Simulation summary

We ran PBE against the same mixture on tetragonal Pt2W3Ta11Se2 (space group P4mm, #99) (compare: mixture) and found that its PBE decomposition energy Ed (compound minus competing-phase mixture) is 49 meV/atom.

When orthorhombic Ni7Ta7B2P5 (space group Amm2, #38) (compare: mixture) is calculated with PBE against the same mixture, the PBE decomposition energy Ed (compound minus competing-phase mixture) is 28 meV/atom.

When rhombohedral Ac6Sr2O11 (space group R-3m, #166) (compare: mixture) is calculated with PBE against the same mixture, the PBE decomposition energy Ed (compound minus competing-phase mixture) is 36 meV/atom.

When solid hydrogen peroxide (H2O2) (space group P41212, #92) (compare: mixture) is calculated with PBE against the same mixture, the PBE decomposition energy Ed (compound minus competing-phase mixture) is 268 meV/atom.